First-principles data

Sn<sub>2</sub>AlLiO<sub>6</sub> (Pmm2) / revTPSS (remark: doubtful: it includes the strain energy of another functional's geometry) / formation energy -1.8 eV/atom
TiPt2Al (Fm-3m) / r2SCAN meta-GGA / formation energy -1.0 eV/atom
Ga<sub>2</sub>CuPSe<sub>2</sub> (I-4m2) / r2SCAN meta-GGA / formation energy -0.5 eV/atom
Mn5In2Al (I4/mmm) / vdW-DF-cx (remark: doubtful: it includes the strain energy of another functional's geometry) / formation energy 0.2 eV/atom
Ag<sub>2</sub>LaSbO<sub>2</sub>Se<sub>2</sub> (P4mm) / rVV10 (remark: doubtful: it includes the strain energy of another functional's geometry) / formation energy -1.3 eV/atom
Tl2ZnF4 (I4/mmm) / PET-MAD-S 1.6 (machine-learned potential) / formation energy -2.2 eV/atom
SnCd5S2Se4 (C2/m) / DFT (PBEsol) / formation energy -0.5 eV/atom
Mo<sub>2</sub>WTe<sub>6</sub> (P-6m2) / vdW-DF3-opt1 / formation energy -0.2 eV/atom
PbZr<sub>2</sub> (I4/mcm) / revTPSS (remark: doubtful: it includes the strain energy of another functional's geometry) / formation energy -0.2 eV/atom
TlSbSe (Cm) / r2SCAN+rVV10 / formation energy -0.2 eV/atom
ZrRhPdCo (Pmmm) / PET-OMat-S (machine-learned potential) / formation energy -0.5 eV/atom
ordered Li<sub>0.5</sub>Na<sub>0.5</sub>PbCl<sub>3</sub> (R3), R3 ordering, 38% unlike pairs / DFT (PBEsol) / formation energy -1.4 eV/atom